Computed values

At the r²SCAN level, interstitial Cl in bixbyite In2O3 (Ia-3) shows a dNN(Cl–O) at q = +3 of 1.75 angstrom, a dNN(Cl–O) at q = +1 of 1.81 angstrom, a dNN(Cl–O) at q = 0 of 2.29 angstrom and a dNN(Cl–In) at q = -1 of 2.44 angstrom.